At the rev-vdW-DF2 level, Al6Te2Se3S in P3m1 (ε_biax = -2% in the (0001) plane) shows a calculated energy gap of 0.57 eV. According to DD-PBE0, C12H10Cl2ZnN2O4 in P-1 (-1.5% axial strain in the [100] direction) has a calculated energy gap of 5.10 eV. At the PBEsol level, Hf3ZrO2Te2 in P3m1 (at the lattice parameters of Hf3ZrC2Te2) shows a calculated energy gap of 0.00 eV. At the HSE06 level, CsY5S8 in C2/m (ε_biax = -1.2% in the (001) plane) shows a calculated energy gap of 3.06 eV.